Relaxed structures from a DFT study of interstitial F at the As core of the perfect 60° dislocation in GaAs (F-43m)

They can include metastable forms and reference structures, such as a clean host or a free molecule. Learned potentials proposed many of the starting structures, and made any amorphous part.

The defect in the dipole's cell (As288FGa288, charge -1), relaxed in r2SCAN:
577
Lattice="18.9511 -19.7375 -0.8986 22.6495 19.7375 0.508 0 0 16.0337" pbc="T T T"
As 24.823 -0.428 -0.21
As 23.017 -3.704 0.032
Ga 18.348 -2.873 0.036
Ga 25.321 -2.865 0.03
As 16.108 -3.737 0.133
As 20.651 -16.862 0.196
Ga 23.034 -16.026 0.189
As 23.194 -13.557 0.227
Ga 25.558 -12.761 0.245
As 25.608 -10.268 0.232
Ga 20.931 -9.45 0.222
As 20.876 -6.99 0.172
As 27.957 -6.91 0.215
Ga 16.273 -6.183 0.239
Ga 23.181 -6.168 0.151
As 30.334 -3.427 0.196
Ga 16.126 -16.039 0.256
As 16.28 -13.588 0.317
Ga 18.583 -12.741 0.257
As 18.627 -10.285 0.264
Ga 27.952 -9.429 0.276
Ga 30.298 -5.984 0.278
Ga 11.675 -3.137 0.279
Ga 14.082 -9.505 0.387
As 14.032 -7.092 0.394
As 11.787 -10.287 0.497
Ga 32.872 -2.734 0.493
Ga 9.482 -6.354 0.6
As 40.43 -0.438 0.649
As 7.167 -7.043 0.705
As 9.464 -3.964 0.711
As 33.498 -0.314 0.732
Ga 35.908 0.448 0.683
As 36.461 2.869 0.828
Ga 5.196 -2.837 0.856
As 5.808 -0.428 1.033
Ga 1.208 0.438 1.025
Ga 32.137 3.972 1.002
Ga 34.445 7.046 0.95
Ga 8.292 0.393 1.119
As 8.835 2.814 1.132
As 29.901 3.113 1.139
As 32.131 6.36 1.052
As 11.307 6.054 1.245
Ga 27.561 7.081 1.235
As 27.524 9.5 1.248
Ga 29.817 10.287 1.151
Ga 11.355 3.501 1.292
Ga 13.648 6.942 1.335
As 13.659 9.462 1.281
Ga 22.976 10.288 1.346
Ga 25.339 13.598 1.328
Ga 25.442 3.749 1.415
As 18.407 6.165 1.416
As 25.313 6.193 1.351
Ga 20.712 6.991 1.406
As 20.671 9.452 1.375
Ga 16.003 10.283 1.352
As 23.033 12.745 1.372
As 16.063 12.77 1.354
Ga 18.424 13.563 1.393
As 25.521 16.051 1.404
F 11.409 0.811 1.483
As 16.255 2.862 1.487
As 23.21 2.865 1.513
Ga 18.559 3.697 1.508
As 18.62 16.026 1.451
Ga 20.997 16.865 1.454
As 14.43 -0.492 1.649
Ga 16.668 0.418 1.739
As 21.38 -0.437 1.792
As 28.272 -0.351 1.784
Ga 23.628 0.427 1.757
Ga 21.8 -2.879 2.011
As 19.529 -3.719 2.054
As 26.604 -3.65 2.077
Ga 14.929 -2.905 2.116
Ga 28.947 -2.764 2.13
Ga 30.266 0.91 2.073
As 17.203 -16.887 2.245
Ga 19.54 -16.022 2.205
Ga 22.044 -12.73 2.232
As 22.096 -10.265 2.228
Ga 24.425 -9.446 2.226
As 17.426 -7.014 2.238
As 24.389 -6.971 2.17
Ga 19.704 -6.171 2.172
Ga 26.715 -6.13 2.196
As 19.713 -13.563 2.252
Ga 15.188 -12.742 2.339
As 29.116 -10.298 2.303
Ga 17.489 -9.459 2.275
As 31.474 -6.876 2.313
As 12.745 -3.831 2.348
As 15.21 -10.312 2.373
Ga 12.875 -6.253 2.391
Ga 10.643 -9.512 2.524
Ga 33.851 -6.116 2.454
As 34.01 -3.631 2.503
As 10.617 -7.112 2.58
Ga 36.446 -2.86 2.56
Ga 6.08 -6.204 2.737
As 36.962 -0.43 2.674
Ga 39.344 0.419 2.655
As 6.171 -3.774 2.836
Ga 8.477 -3.096 2.786
Ga 32.57 0.734 2.781
Ga 12.601 0.48 2.905
Ga 35.464 3.791 2.853
As 35.541 6.212 2.933
As 2.291 -0.414 3.016
Ga 4.689 0.43 3.023
As 33.172 3.088 2.974
As 9.089 -0.748 3.114
As 5.212 2.868 3.09
Ga 7.652 3.646 3.134
Ga 30.998 7.122 3.08
As 30.968 9.523 3.134
Ga 28.759 3.91 3.162
As 7.761 6.135 3.162
As 28.719 6.317 3.221
Ga 10.141 6.913 3.239
As 12.655 2.889 3.341
As 24.113 9.46 3.343
Ga 12.486 10.33 3.265
Ga 26.394 10.31 3.269
As 26.43 12.745 3.315
As 26.597 2.919 3.425
As 14.883 6.145 3.367
As 21.88 6.163 3.416
Ga 17.207 6.98 3.407
Ga 24.158 7.011 3.36
As 17.181 9.457 3.365
Ga 19.509 10.271 3.38
As 19.572 12.736 3.394
Ga 21.902 13.568 3.385
As 22.1 16.024 3.446
Ga 24.438 16.893 3.419
As 19.762 2.859 3.538
Ga 15.017 3.66 3.466
Ga 22.033 3.706 3.501
Ga 20.15 0.409 3.745
Ga 27.044 0.505 3.738
As 17.893 -0.442 3.776
As 24.827 -0.428 3.803
As 23.02 -3.705 4.043
Ga 18.323 -2.88 4.025
Ga 25.323 -2.865 4.04
As 16.086 -3.746 4.143
As 20.645 -16.861 4.199
Ga 23.026 -16.021 4.195
As 23.192 -13.553 4.234
As 25.606 -10.262 4.243
Ga 20.932 -9.451 4.232
As 20.878 -6.991 4.183
As 27.957 -6.91 4.226
Ga 16.269 -6.182 4.236
Ga 23.182 -6.168 4.162
As 30.335 -3.427 4.204
Ga 16.128 -16.044 4.265
As 16.283 -13.592 4.326
Ga 25.555 -12.751 4.26
Ga 18.585 -12.742 4.266
As 18.628 -10.286 4.273
Ga 27.952 -9.429 4.29
Ga 30.298 -5.984 4.288
Ga 14.071 -9.478 4.38
As 14.014 -7.057 4.38
Ga 11.694 -3.014 4.406
As 11.189 -0.642 4.436
As 11.786 -10.285 4.507
Ga 32.872 -2.734 4.502
Ga 9.486 -6.359 4.619
As 40.415 -0.44 4.645
As 7.17 -7.041 4.719
As 9.505 -3.977 4.741
As 33.501 -0.315 4.741
Ga 35.912 0.447 4.692
As 36.462 2.869 4.836
Ga 5.173 -2.853 4.865
Ga 1.183 0.442 5.012
Ga 32.138 3.974 5.01
Ga 34.446 7.048 4.958
As 5.703 -0.434 5.053
Ga 8.137 0.334 5.059
As 8.818 2.755 5.138
As 29.902 3.113 5.147
As 32.132 6.362 5.06
Ga 27.561 7.081 5.243
Ga 29.818 10.289 5.161
Ga 11.342 3.487 5.328
As 11.305 6.032 5.28
Ga 13.649 6.93 5.349
As 13.654 9.454 5.291
As 27.525 9.501 5.257
Ga 25.331 13.591 5.336
Ga 25.441 3.747 5.423
As 18.397 6.145 5.423
As 25.312 6.192 5.36
Ga 20.701 6.979 5.415
As 20.665 9.443 5.384
Ga 15.998 10.276 5.361
Ga 22.969 10.281 5.354
As 23.026 12.738 5.379
As 16.059 12.765 5.363
Ga 18.42 13.559 5.4
As 25.503 16.041 5.409
As 14.42 -0.62 5.548
As 16.243 2.804 5.503
As 23.207 2.863 5.521
Ga 18.536 3.672 5.517
As 18.614 16.022 5.457
Ga 20.989 16.862 5.456
Ga 16.613 0.325 5.738
As 21.359 -0.439 5.79
As 28.276 -0.351 5.793
Ga 23.613 0.424 5.76
Ga 21.789 -2.88 6.014
As 19.515 -3.715 6.053
As 26.606 -3.65 6.086
Ga 28.949 -2.764 6.14
Ga 30.27 0.911 6.082
Ga 19.541 -16.027 6.215
Ga 22.045 -12.734 6.242
As 22.096 -10.268 6.238
Ga 24.425 -9.447 6.239
As 17.42 -7.013 6.241
As 24.39 -6.971 6.181
Ga 19.697 -6.168 6.177
Ga 26.716 -6.13 6.206
Ga 14.966 -2.899 6.174
As 17.205 -16.893 6.253
As 19.715 -13.567 6.261
Ga 15.186 -12.734 6.34
As 29.114 -10.308 6.316
Ga 17.487 -9.458 6.281
As 31.473 -6.881 6.322
As 15.204 -10.302 6.366
Ga 12.874 -6.272 6.407
As 12.779 -3.868 6.395
Ga 10.64 -9.52 6.537
Ga 33.85 -6.119 6.463
As 34.01 -3.634 6.512
As 10.615 -7.125 6.597
Ga 36.447 -2.862 6.569
Ga 6.075 -6.202 6.746
As 36.967 -0.433 6.683
Ga 39.352 0.414 6.666
As 6.161 -3.774 6.84
Ga 8.468 -3.089 6.778
Ga 32.573 0.734 6.79
Ga 35.465 3.792 6.861
As 35.541 6.213 6.941
As 2.22 -0.417 7.014
Ga 4.58 0.449 7.018
As 33.174 3.089 6.982
As 9.033 -0.723 7.077
As 5.196 2.867 7.093
Ga 7.65 3.626 7.14
Ga 30.996 7.118 7.088
As 30.964 9.518 7.143
Ga 28.759 3.908 7.169
As 7.756 6.122 7.166
As 28.717 6.314 7.229
As 12.661 2.664 7.336
Ga 10.134 6.899 7.265
Ga 12.484 10.324 7.276
Ga 26.392 10.309 7.277
As 26.425 12.743 7.323
As 26.596 2.918 7.432
Ga 14.967 3.622 7.449
As 14.87 6.115 7.375
As 21.877 6.159 7.423
Ga 17.195 6.96 7.413
Ga 24.155 7.008 7.367
As 17.172 9.44 7.373
As 24.11 9.457 7.35
Ga 19.5 10.261 7.387
As 19.564 12.727 7.401
Ga 21.893 13.561 7.392
Ga 24.416 16.885 7.423
Ga 13.182 0.163 7.454
As 19.759 2.853 7.545
Ga 22.03 3.702 7.509
As 22.083 16.017 7.451
Ga 27.041 0.503 7.742
As 17.893 -0.453 7.782
As 24.824 -0.429 7.803
Ga 20.147 0.405 7.757
As 23.016 -3.705 8.046
Ga 18.341 -2.881 8.047
Ga 25.319 -2.865 8.045
As 20.644 -16.864 8.212
Ga 23.027 -16.028 8.207
As 23.191 -13.558 8.246
Ga 20.93 -9.452 8.239
As 20.876 -6.991 8.187
As 27.956 -6.912 8.234
Ga 23.18 -6.167 8.168
As 16.118 -3.778 8.159
As 30.336 -3.429 8.213
Ga 16.129 -16.046 8.27
As 16.283 -13.595 8.325
Ga 25.556 -12.764 8.268
Ga 18.585 -12.744 8.273
As 18.627 -10.288 8.278
As 25.606 -10.27 8.252
Ga 27.951 -9.431 8.298
Ga 16.276 -6.208 8.257
Ga 30.297 -5.986 8.296
Ga 14.075 -9.497 8.387
As 14.02 -7.081 8.387
Ga 11.63 -3.027 8.393
As 11.125 -0.648 8.399
As 11.785 -10.29 8.519
Ga 32.874 -2.735 8.511
Ga 9.472 -6.36 8.625
As 7.16 -7.05 8.726
As 40.415 -0.442 8.666
As 33.503 -0.315 8.749
Ga 35.915 0.445 8.701
As 9.455 -3.982 8.751
As 36.462 2.867 8.844
Ga 5.147 -2.864 8.864
As 5.59 -0.437 9.012
Ga 7.976 0.28 9.02
Ga 1.182 0.44 9.042
Ga 32.137 3.971 9.018
Ga 34.445 7.044 8.969
As 8.787 2.701 9.129
As 32.131 6.359 9.068
As 29.901 3.111 9.155
Ga 29.812 10.283 9.169
Ga 11.338 3.387 9.298
As 11.309 5.971 9.28
Ga 27.559 7.078 9.251
As 13.65 9.44 9.298
As 27.52 9.496 9.265
Ga 25.322 13.585 9.342
Ga 25.441 3.746 9.43
As 18.396 6.145 9.431
As 25.311 6.19 9.367
Ga 13.638 6.91 9.354
Ga 20.7 6.978 9.422
As 20.662 9.44 9.391
Ga 15.994 10.268 9.368
Ga 22.966 10.278 9.362
As 23.019 12.733 9.386
As 16.057 12.759 9.371
Ga 18.417 13.555 9.409
As 25.483 16.034 9.412
As 16.238 2.818 9.5
As 23.209 2.862 9.527
Ga 18.538 3.675 9.522
As 18.613 16.02 9.467
Ga 20.988 16.859 9.469
As 14.4 -0.551 9.69
Ga 16.643 0.361 9.736
As 21.373 -0.441 9.792
As 28.27 -0.352 9.8
Ga 23.623 0.424 9.766
Ga 21.8 -2.881 10.026
As 19.53 -3.719 10.067
As 26.602 -3.648 10.093
Ga 14.938 -2.93 10.128
Ga 28.947 -2.764 10.146
Ga 30.267 0.908 10.086
Ga 19.54 -16.027 10.227
As 22.093 -10.267 10.246
Ga 24.422 -9.448 10.244
As 24.388 -6.971 10.188
Ga 19.705 -6.172 10.186
Ga 26.712 -6.128 10.212
As 17.202 -16.888 10.264
As 19.712 -13.567 10.271
Ga 15.19 -12.752 10.344
Ga 22.042 -12.734 10.251
As 29.116 -10.317 10.316
Ga 17.492 -9.468 10.293
As 17.432 -7.025 10.256
As 31.473 -6.883 10.329
As 15.214 -10.325 10.366
Ga 12.871 -6.295 10.4
As 12.758 -3.889 10.362
Ga 10.636 -9.518 10.546
Ga 33.85 -6.119 10.471
As 34.012 -3.634 10.521
As 10.604 -7.121 10.605
Ga 36.449 -2.862 10.58
As 36.968 -0.432 10.696
Ga 39.353 0.417 10.684
Ga 6.069 -6.198 10.75
As 6.158 -3.773 10.838
Ga 8.442 -2.999 10.768
Ga 32.571 0.732 10.797
As 9.062 -0.665 10.941
Ga 35.464 3.787 10.869
As 35.542 6.208 10.949
As 2.248 -0.418 11.041
As 33.172 3.087 10.99
Ga 4.621 0.436 11.059
As 5.203 2.859 11.105
Ga 7.665 3.607 11.134
Ga 30.994 7.116 11.096
Ga 28.758 3.906 11.177
As 7.759 6.107 11.174
As 28.715 6.313 11.237
As 30.962 9.516 11.151
Ga 10.138 6.883 11.252
Ga 12.483 10.321 11.28
Ga 26.389 10.309 11.285
As 26.421 12.742 11.329
As 12.661 2.642 11.368
As 26.595 2.917 11.44
As 14.869 6.111 11.38
As 21.879 6.162 11.43
Ga 17.195 6.96 11.42
Ga 24.156 7.009 11.375
As 17.173 9.441 11.38
As 24.109 9.457 11.358
Ga 19.501 10.262 11.395
As 19.565 12.728 11.41
Ga 21.895 13.562 11.402
Ga 24.422 16.886 11.436
As 19.765 2.857 11.55
Ga 14.968 3.614 11.461
Ga 22.035 3.705 11.515
As 22.087 16.019 11.464
Ga 13.236 0.17 11.708
As 17.916 -0.444 11.777
As 24.822 -0.429 11.815
Ga 20.169 0.41 11.754
Ga 27.04 0.502 11.752
Ga 18.342 -2.878 12.047
As 16.108 -3.755 12.142
As 23.018 -3.704 12.06
Ga 25.321 -2.865 12.056
As 20.647 -16.863 12.223
Ga 23.029 -16.03 12.214
Ga 20.93 -9.451 12.25
As 20.876 -6.99 12.2
As 27.956 -6.91 12.237
Ga 23.181 -6.168 12.178
As 30.335 -3.428 12.22
Ga 16.127 -16.042 12.283
As 16.28 -13.59 12.342
As 23.192 -13.56 12.253
Ga 25.556 -12.764 12.27
Ga 18.584 -12.744 12.285
As 18.627 -10.289 12.294
As 25.607 -10.27 12.256
Ga 27.95 -9.429 12.295
Ga 16.275 -6.197 12.255
Ga 30.298 -5.985 12.302
Ga 14.085 -9.526 12.381
As 14.039 -7.118 12.363
Ga 11.679 -3.151 12.412
As 11.786 -10.293 12.523
Ga 32.873 -2.734 12.518
Ga 9.459 -6.349 12.633
As 11.173 -0.788 12.554
As 7.153 -7.053 12.731
As 9.44 -3.966 12.728
As 40.427 -0.439 12.68
Ga 35.912 0.446 12.711
As 33.501 -0.315 12.758
Ga 5.162 -2.854 12.861
As 36.462 2.867 12.854
As 5.703 -0.443 13.044
Ga 8.147 0.285 12.971
Ga 32.136 3.97 13.026
Ga 34.444 7.041 12.975
Ga 1.203 0.437 13.063
As 8.823 2.724 13.149
As 32.13 6.357 13.076
As 29.9 3.111 13.164
Ga 29.81 10.28 13.176
Ga 11.351 3.457 13.292
As 11.313 6.012 13.286
Ga 27.558 7.077 13.259
As 13.655 9.452 13.305
As 27.518 9.495 13.272
Ga 25.329 13.591 13.35
Ga 25.441 3.746 13.439
As 18.406 6.162 13.439
As 25.31 6.19 13.376
Ga 13.649 6.928 13.356
Ga 20.71 6.989 13.43
As 20.668 9.449 13.399
Ga 15.999 10.276 13.375
Ga 22.971 10.285 13.37
As 23.025 12.74 13.396
As 16.061 12.765 13.379
Ga 18.422 13.559 13.418
As 25.496 16.04 13.424
As 16.267 2.836 13.507
As 23.208 2.863 13.537
Ga 18.558 3.696 13.528
As 18.619 16.023 13.478
Ga 20.996 16.863 13.482
As 14.554 -0.505 13.751
As 21.363 -0.435 13.809
As 28.272 -0.353 13.808
Ga 16.764 0.394 13.77
Ga 23.617 0.424 13.777
Ga 21.795 -2.876 14.034
As 19.521 -3.712 14.077
As 26.604 -3.651 14.102
Ga 14.958 -2.926 14.136
Ga 30.266 0.909 14.095
Ga 19.542 -16.025 14.236
As 24.39 -6.973 14.196
Ga 19.699 -6.166 14.197
Ga 26.715 -6.131 14.22
Ga 28.948 -2.765 14.155
As 17.204 -16.888 14.274
As 19.714 -13.567 14.28
Ga 22.044 -12.734 14.258
As 22.096 -10.268 14.254
As 29.114 -10.295 14.318
Ga 17.486 -9.457 14.302
Ga 24.425 -9.45 14.251
As 17.421 -7.009 14.265
As 31.474 -6.877 14.337
Ga 15.187 -12.737 14.361
As 15.205 -10.307 14.39
Ga 12.921 -6.396 14.4
As 12.835 -4.016 14.351
Ga 10.634 -9.52 14.55
Ga 33.852 -6.115 14.479
As 34.012 -3.631 14.529
As 10.616 -7.123 14.599
Ga 36.449 -2.86 14.588
As 36.968 -0.43 14.704
Ga 39.353 0.418 14.691
Ga 6.07 -6.208 14.759
As 6.14 -3.778 14.849
Ga 8.436 -3.085 14.781
Ga 32.569 0.734 14.806
Ga 35.463 3.791 14.878
As 33.171 3.088 14.999
As 35.541 6.212 14.958
As 11.355 -1.023 15.108
As 8.954 -0.689 15.084
As 2.293 -0.417 15.056
Ga 4.691 0.428 15.073
As 5.211 2.864 15.113
Ga 7.655 3.623 15.136
Ga 30.994 7.115 15.104
Ga 28.757 3.906 15.187
As 7.763 6.12 15.178
As 28.715 6.313 15.246
As 30.961 9.514 15.158
Ga 10.136 6.92 15.26
Ga 12.487 10.329 15.288
Ga 26.392 10.309 15.294
As 26.422 12.743 15.339
As 12.683 2.789 15.368
As 26.595 2.917 15.45
As 14.886 6.152 15.389
As 21.882 6.166 15.44
Ga 17.213 6.983 15.43
Ga 24.159 7.012 15.384
As 17.182 9.458 15.39
As 24.111 9.46 15.367
Ga 19.511 10.273 15.405
As 19.573 12.737 15.419
Ga 21.903 13.569 15.412
Ga 15.013 3.672 15.46
Ga 22.038 3.71 15.526
As 22.102 16.025 15.475
Ga 24.441 16.892 15.45
Ga 13.246 0.387 15.645
As 19.768 2.864 15.562
As 17.93 -0.435 15.833
Ga 20.18 0.419 15.79
Ga 27.041 0.502 15.76
